- AuIr2La2 (P2/m): rVV10 density of states within about 0.4 eV of the Fermi level 0.648 states/eV per atom
- Sc4Mg5Ca (P4/mmm), v_Mg⁰ center (site 3 of 3), 40 atoms per supercell: OFR2 density of states within about 0.4 eV of the Fermi level 1.084 states/eV per atom
- WNb2CN2 (P-6m2), P_N center, site fraction 1/8: r²SCAN-L density of states within about 0.4 eV of the Fermi level 0.244 states/eV per atom
- LaSnSe (I4/mmm), neutral Se-on-Sn antisite, 30-atom cell: HSE density of states within about 0.4 eV of the Fermi level 0.341 states/eV per atom
- ZnPd9Cr2 (P4/mmm), Ti_Cr center, site fraction 1/8: r²SCAN (remark: not the ground state) density of states within about 0.4 eV of the Fermi level 1.022 states/eV per atom, spin polarisation near the Fermi level 33.12 %, net spin moment of the cell 20.33 μB, largest spin moment on one atom 3.362 μB
- RuNiLaGe2 (I-4m2), Ge_Ni⁰ center, 25 atoms per supercell: r²SCAN density of states within about 0.4 eV of the Fermi level 0.630 states/eV per atom
- Al3Ag4 (Immm), v_Ag⁰ center (next to 7 Ag and 5 Al), 35 atoms per supercell: HSE density of states within about 0.4 eV of the Fermi level 0.246 states/eV per atom
- TiCoGe (P31m): LDA density of states within about 0.4 eV of the Fermi level 0.808 states/eV per atom, spin polarisation near the Fermi level 1.21 %, largest spin moment on one atom 0.086 μB
- Co2AgAl2 (R3m), neutral Al-on-Ag antisite, 35-atom cell: GGA-PBEsol density of states within about 0.4 eV of the Fermi level 0.827 states/eV per atom, spin polarisation near the Fermi level -33.08 %, net spin moment of the cell 10.48 μB, largest spin moment on one atom 1.180 μB
- V5TiSb2 (P-4m2), Si_Sb center, site fraction 1/8: HSE density of states within about 0.4 eV of the Fermi level 0.685 states/eV per atom
- D022 Al3Ti, Pd_Al center (site 2 of 2), site fraction 1/27: GGA-PBEsol density of states within about 0.4 eV of the Fermi level 0.542 states/eV per atom
- FeCo4Ni4 (I4/mmm), Pd substituting for Ni, 1 in 12: r²SCAN density of states within about 0.4 eV of the Fermi level 0.933 states/eV per atom, spin polarisation near the Fermi level -71.48 %, net spin moment of the cell 38.74 μB, largest spin moment on one atom 3.039 μB
- InZnSc (P31m): LDA density of states within about 0.4 eV of the Fermi level 0.652 states/eV per atom
- SnGa2Sc5 (Fmmm), Pb_Sn center, site fraction 1/4: GGA-PBEsol density of states within about 0.4 eV of the Fermi level 1.093 states/eV per atom
- V2CaSr2O7 (Amm2): HSE density of states within about 0.4 eV of the Fermi level 0.227 states/eV per atom
- Rh25Zr2 (Immm), near pair: r²SCAN density of states within about 0.4 eV of the Fermi level 1.193 states/eV per atom
- SnIn3Ti12 (Pmmm): HSE density of states within about 0.4 eV of the Fermi level 1.050 states/eV per atom
- RhZrAs (P31m), v_As⁰ center (next to 3 Rh and 6 Zr), 27 atoms per supercell: GGA-PBEsol (remark: doubtful: the average over energy may be far from the value at the Fermi level itself, and can even change the other way) density of states within about 0.4 eV of the Fermi level 0.653 states/eV per atom
- orthorhombic Al6Mn, Ge_Mn center, site fraction 1/6: GGA-PBEsol density of states within about 0.4 eV of the Fermi level 0.385 states/eV per atom
- Zr7C2N5 (P-1): SOGGA density of states within about 0.4 eV of the Fermi level 0.297 states/eV per atom
- SnGe4Si9 (R3m): GGA-PBEsol density of states within about 0.4 eV of the Fermi level 0.101 states/eV per atom
- AuCo2Si4 (R-3m), Cd_Au center, site fraction 1/4: rev-vdW-DF2 density of states within about 0.4 eV of the Fermi level 0.373 states/eV per atom
- ordered GdPd2Si0.5Ge1.5 (Amm2): HISS density of states within about 0.4 eV of the Fermi level 0.351 states/eV per atom, spin polarisation near the Fermi level -6.05 %, largest spin moment on one atom 7.127 μB, energy of mixing from GdPd2Si2 and GdPd2Ge2 in the I4/mmm structure -1.993 meV/atom
- Zn2NbTi9 (P4/mmm), v_Ti⁰ center (site 1 of 4), 24 atoms per supercell: HISS (remark: doubtful: the average over energy may be far from the value at the Fermi level itself, and can even change the other way) density of states within about 0.4 eV of the Fermi level 0.838 states/eV per atom
- Sr2MgIr4Sb3 (C222), Pt substituting for Ir (site 1 of 3), 1 in 12: HSEsol density of states within about 0.4 eV of the Fermi level 0.405 states/eV per atom
- PdAu5In2 (Pbam), neutral Au vacancy (site 3 of 3), 32-atom cell: BEEF-vdW density of states within about 0.4 eV of the Fermi level 0.347 states/eV per atom
- SbTe5 (P2/m): HISS density of states within about 0.4 eV of the Fermi level 0.348 states/eV per atom
- PtCoCa2N (P4/mmm), v_Co⁰ center, 30 atoms per supercell: r²SCAN (remark: doubtful: the cells may be in different spin or electronic states, so their differences needn't come from the stated change) density of states within about 0.4 eV of the Fermi level 0.307 states/eV per atom
- Pt3B2 (R-3c), N substituting for B, 1 in 16: r²SCAN density of states within about 0.4 eV of the Fermi level 0.214 states/eV per atom
- GaIr7 (Fm-3m), C_i⁰ center, 32 atoms per supercell: r²SCAN density of states within about 0.4 eV of the Fermi level 0.748 states/eV per atom
- NiBa2P (R3m), La_Ba center (site 2 of 2), site fraction 1/14: N12 density of states within about 0.4 eV of the Fermi level 0.675 states/eV per atom
- ordered Hf1.5Zr1.5PAs (Cm): HSE density of states within about 0.4 eV of the Fermi level 0.370 states/eV per atom, energy of mixing from Hf3PAs and Zr3PAs in the Cmcm structure -1.314 meV/atom